Computed values

OsAl [Pm-3m], Ca migration by the vacancy mechanism, on Os's site, paired with a vacancy of Os by r2SCAN => Bader atomic charge of calcium in the transition-state configuration 1.14 e, transition-state calcium magnetic moment 0 μ_B, V_rel (saddle point) 14.3 Å3, minimum Ca-Al distance at the transition state 2.71 Å, minimum Ca-Os distance at the transition state 2.96 Å
hydroxylated (001) surface of anatase TiO2 with 4.7 terminal OH groups per nm², surface Ti atom (bonded to 6 O; 1.5 Å below the adsorbate-free surface's top heavy atom) beside intact adsorbed BuPO3H2, at a coverage of 0.78/nm² by r2SCAN+rVV10 (remark: the real surface's full reconstruction is left out) => smallest bonded Ti–O distance 1.70 Å, d_max(Ti–O) 2.59 Å